{"compound": "Ge3Si11C2", "space_group": "P1", "system": "neutral Si vacancy (site 6 of 11), 32-atom cell, from the pure elements", "method": "HSE", "remark": "doubtful: it includes the strain energy of another functional's geometry", "defect formation energy [eV]": 1.92}
{"compound": "Nb3Au2", "space_group": "I4/mmm", "system": "gallium incorporated on the gold sublattice, 1-in-10 replacement", "method": "SG4", "substitutional energy [eV]": -0.13}
{"compound": "MnCoSn4", "space_group": "C2/m", "system": "Fe substituting for Co, 1 in 4", "method": "vdW-DF2", "remark": "doubtful: it includes the strain energy of another functional's geometry", "substitutional energy [eV]": 0.13}
{"compound": "La2RhPdGe4(110) surface", "space_group": "Amm2", "system": "7.7 Å thick layer", "method": "optB88-vdW", "DOS within ~0.2 eV of E_F [states/eV per atom]": 0.575}